DFT results

Formula; Space group; System; Method; Electron affinity (EA) [eV]
monoclinic Ga5P2As2Sb; C2; (100) face, 17.9 Å slab; DFT-r2SCAN; 3.58
orthorhombic red lead; Pbam; (100) face, 17.0 Å slab; HISS; 4.33